Calculations on CNV$_2$ [P4/mmm] with DFT-PBE yield a density of states within about 0.4 eV of the Fermi energy of 0.691 states/eV per atom.